Computed values

When the (100) surface of Nb4SiBi2 (space group I4/mcm, tetragonal) (10.5 Å slab) is calculated with GAM (remark: doubtful: it includes the strain energy of another functional's geometry), the surface energy is 1.31 J/m2.

We ran HSEsol on the (100) surface of NiPd2VGe2 (space group P21/m, monoclinic) (6.2 Å slab) (remark: doubtful: it includes the strain energy of another functional's geometry) and found that its surface energy is 1.15 J/m2.

When W substituting for Al in rhombohedral LaAlO3 (space group R-3c) (1 in 8) is calculated with MS-PBEl (remark: doubtful: differences from other cells or methods may come from unequal k-meshes, smearings or other settings), the largest spin moment on one atom is 1.944 μB.

We ran DFT-HSE06 on ordered Cd0.8Hg0.2S0.6Se0.4 (space group R3m, rhombohedral) and found that its calculated smallest direct gap is 1.258 eV.

We ran DFT-HSE06 on the (010) surface of V3C (space group Cmcm) (12.6 Å film) and found that its density of states within about 0.2 eV of the Fermi level is 0.436 states/eV per atom.

When Ca3YAu4 (space group Im-3m) is calculated with DFT-HSE06, the density of states within about 0.4 eV of the Fermi level is 0.553 states/eV per atom.

We ran DFT-r2SCAN on the (010) surface of Ni3PdCo (space group Cm, monoclinic) (5.1 Å slab) and found that its density of states within about 0.2 eV of the Fermi level is 0.932 states/eV per atom, its spin polarisation near the Fermi level is -62.65 % and its largest spin moment on one atom is 2.183 μB.

We ran GFN1-xTB (tight binding) on ordered Zr0.5Ti0.5Se1.25S0.75 (space group Cm, monoclinic) (remark: doubtful: it includes the strain energy of another functional's geometry) and found that its energy of mixing from ZrTiSe4 and ZrTiS4 in the P2/m structure is -44.97 meV/atom.

We ran DFT-HSE06 on Ag at the Rh position in GaRhVTi (space group F-43m, cubic) (1/8 substitution) and found that its calculated widest gap near the Fermi level is 0.709 eV, its calculated gap between filled and empty levels is 0.709 eV, its net spin moment of the cell is 26 μB and its largest spin moment on one atom is 2.526 μB.

We ran r2SCAN+rVV10 on Ni3CoFe (space group Cm, monoclinic) and found that its calculated band gap is 0.00 eV.

When Ti at the Sc position (site 2 of 2) in GaSc2YN4 (space group Pm, monoclinic) (1/8 substitution) is calculated with AM05 (remark: doubtful: it includes the strain energy of another functional's geometry), the substitution energy is 0.89 eV.

We ran HISS on the (0001) surface of Bi8Pd3Pt (space group R-3, rhombohedral) (11.7 Å slab) and found that its calculated band gap is 0.00 eV.

When Au3Ag7Sn (space group P3m1) is calculated with DFT-r2SCAN, the density of states within about 0.4 eV of the Fermi level is 0.279 states/eV per atom.

We ran SG4 on a neutral vacancy on the Cd sublattice (site 7 of 8) in ordered CdS0.75Se0.125Te0.125 (space group R3m, rhombohedral) (vs. pure elements, 48 atoms/cell) (remark: doubtful: it includes the strain energy of another functional's geometry) and found that its formation energy is 3.63 eV.

When the (110) surface of ZnAu2Ni (space group P4mm, tetragonal) (6.0 Å slab) is calculated with DFT-HSE06 (remark: doubtful: it includes the strain energy of another functional's geometry), the surface energy is 1.14 J/m2.

We ran DFT-HSE06 on the (100) surface of BiTl5Se4 (space group C2/m, monoclinic) (8.4 Å slab) and found that its mean distance to the nearest neighbour is 2.994 Å, its distance between the film's outermost nuclei is 6.868 Å and its shortest distance between two atoms is 2.937 Å.

We ran HSE06+D3(BJ) on S at the Te position in Hf3Te2 (space group I4/mmm, tetragonal) (doped with 25% sulfur) and found that its density of states within about 0.4 eV of the Fermi level is 0.323 states/eV per atom.

We ran DFT-PBEsol on the (11-20) surface of Ga4PdIr2Ba (space group R-3m, rhombohedral) (10.6 Å slab) and found that its work function is 3.93 eV.

We ran DFT-PBEsol on Bi substituting for Pd in TaPd (space group P4/nmm) (1 in 16) and found that its substitution energy is 2.28 eV.

When neutral vanadium on the Mg site in VIn2MgO6 (space group R3, rhombohedral) (cell size N_atoms = 40) is calculated with DFT-PBEsol, the density of states within about 0.4 eV of the Fermi level is 0.393 states/eV per atom, the spin polarisation near the Fermi level is 98.85 %, the net spin moment of the cell is 7 μB and the largest spin moment on one atom is 1.400 μB.

When the (100) surface of SnHgTl2Te4 (space group I-42m, tetragonal) (16.8 Å slab) is calculated with DFT-PBEsol, the calculated band gap is 0.24 eV.

In experiments on ZnGeN2 (Pna21), the band gap is 3.2 eV. When chalcopyrite ZnGeN2 is calculated with DFT-HSE06, the calculated band gap is 3.07 eV.

We ran DFT-r2SCAN on the (110) surface of Co4Mn (space group I4/m, tetragonal) (11.6 Å slab) and found that its density of states within about 0.2 eV of the Fermi level is 0.728 states/eV per atom, its spin polarisation near the Fermi level is -58.99 % and its largest spin moment on one atom is 3.567 μB.

When the (100) surface of CoRuCaSi2 (space group I-4m2, tetragonal) (10.0 Å slab) is calculated with DFT-HSE06, the density of states within about 0.2 eV of the Fermi level is 0.366 states/eV per atom.

When the (101) surface of Cu2SiSe4 (space group I-42m, tetragonal) (4.7 Å slab) is calculated with r2SCAN+SOC, the work function is 5.83 eV.

When the (11-20) surface of VMgN2 (space group R-3m, rhombohedral) (5.8 Å slab) is calculated with DFT-r2SCAN, the work function is 3.26 eV.

When the (100) surface of Nb2ZrN (space group P4/nmm, tetragonal) (9.8 Å slab) is calculated with WC, the density of states within about 0.2 eV of the Fermi level is 0.887 states/eV per atom.

When Cd2PbCs2Se4 (space group C2/m, monoclinic) is calculated with DFT (LDA) (remark: doubtful: it includes the strain energy of another functional's geometry), the formation energy is -0.80 eV/atom.

When Ir5Ti6 (space group Cmmm, orthorhombic) is calculated with DFT-r2SCAN, the lattice constant a is 4.265 Å, the lattice constant b is 12.77 Å and the lattice constant c is 6.346 Å.

We ran DFT-PBEsol on SnAgBa (space group P4/nmm, tetragonal) and found that its density of states within about 0.2 eV of the Fermi level is 0.658 states/eV per atom.

We ran DFT-r2SCAN on Ti5Nb2 (space group C2/c) and found that its lattice constant a is 17.00 Å, its lattice constant b is 5.313 Å, its lattice constant c is 5.448 Å, its density is 5.750 g/cm³, its mean distance to the nearest neighbour is 2.764 Å and its β of the conventional cell is 93.65 °.

We ran DFT-r2SCAN on a neutral vacancy on the O sublattice in FeCaSrBaO6 (space group F-43m, cubic) (vs. pure elements, 30 atoms/cell) and found that its formation energy is -0.08 eV.